Computed values

formula, space group, theory, energy above the convex hull [meV/atom], crystal binding energy relative to isolated atoms [eV per atom], crystal density [g cm⁻³]
SrP4, P21/c, r2SCAN+rVV10, 81, 3.79, 2.80